Within r2SCAN+D3(BJ)+SOC, BaCaSb (P4/nmm) is found to have a cell volume per atom of 36.4 Å³/atom.
MgMnAu2 (P4/mmm) was studied in MACE-MPA-0 (machine-learned potential), where its cell volume per atom equals 17.3 Å³/atom.